| formula | space group | case | theory | average volume per atom [Å³ per atom] |
|---|---|---|---|---|
| AlGe2TaO6 | Fm-3m | at 2 GPa | PET-MAD-S 1.6 (machine-learned potential) | 11.2 |